Calculated properties

| compound | space group | system | functional | result |
|---|---|---|---|---|
| BAlN₂ (112̄0) | P3m1 | film thickness 8.6 Å | HSE06 hybrid DFT | calculated smallest direct gap 3.806 eV |
| AlB₃N₄ | P4̄3m | - | DFT (PBE) | mean electronic relative permittivity 4.699; long-wavelength refractive index (mean over directions) 2.168; birefringence (extraordinary less ordinary index) 0.000 |